{"formula": "SnCaO3", "sg": "Cmcm, #63", "xc": "PET-OMat-S (machine-learned potential)", "ΔE (vs. R-3 phase) [meV atom⁻¹]": 41.28}
{"formula": "lithium niobate-type ZnGeO3", "xc": "PET-OMAD-S (machine-learned potential)", "ΔE (vs. R-3 phase) [meV atom⁻¹]": 59.71}